tetragonal IrO2 (iridium oxide) [P42/mnm, #136], neutral iridium vacancy defect, 24 atoms/cell by DFT-PBE -> density of states within about 0.4 eV of the Fermi energy 0.571 states/eV per atom
orthorhombic Ni-Ag-Al compound Ni3Ag3Al2 [Pmm2, #25] by DFT-PBE -> density of states within about 0.4 eV of the Fermi energy 0.589 states/eV per atom, modulus of rigidity (Hill average) 37.26 GPa, E_Hill 102.0 GPa
hexagonal TiMoSe4 (titanium molybdenum selenide) [P-6m2, #187], niobium replacing titanium, with 11.1% niobium by GFN1-xTB (tight binding) (remark: doubtful: it relaxed to a cell whose proportions differ from the given one's by over 8%) -> density of states within about 0.4 eV of the Fermi energy 0.605 states/eV per atom
monoclinic HfTa2Nb3N6 (hafnium tantalum niobium nitride) [Cm, #8] by DFT-r2SCAN -> density of states within about 0.4 eV of the Fermi energy 0.285 states/eV per atom
cubic GeTe [Fm-3m] by DFT-r2SCAN -> density of states within about 0.4 eV of the Fermi energy 0.129 states/eV per atom
rhombohedral MgSnAs2 (magnesium tin arsenide) [R3m, #160], indium replacing magnesium, with 25% indium by LDA+SOC -> density of states within about 0.4 eV of the Fermi energy 0.170 states/eV per atom
Al3In [R-3m], Sn substituting for In, under -1.5% of biaxial strain in the (111) plane, 25% Sn by DFT (LDA) -> density of states within about 0.4 eV of the Fermi energy 0.415 states/eV per atom
monoclinic HfTa2C3 (hafnium tantalum carbide) [P2/m, #10], neutral carbon vacancy defect (site 3 of 4), 24 atoms/cell by DFT-PBEsol -> density of states within about 0.4 eV of the Fermi energy 0.307 states/eV per atom
orthorhombic TiWO5 (titanium tungsten oxide) [Pmn21, #31], fluorine replacing oxygen (next to 1 Ti and 1 W), with 5% fluorine by DFT-PBEsol -> density of states within about 0.4 eV of the Fermi energy 0.134 states/eV per atom
monoclinic ordered Zr3Co2Ge0.5Si2.5 [Cm, #8], neutral oxygen interstitial defect, 48 atoms/cell by DFT-PBEsol -> density of states within about 0.4 eV of the Fermi energy 0.702 states/eV per atom
tetragonal Pd-Pb compound PdPb2 [I4/mcm, #140] by DFT-PBE -> density of states within about 0.4 eV of the Fermi energy 0.483 states/eV per atom
rhombohedral ordered Sn0.1Ge0.9 [R3m, #160], gallium replacing tin, 1 out of 4 by DFT-PBE -> density of states within about 0.4 eV of the Fermi energy 0.084 states/eV per atom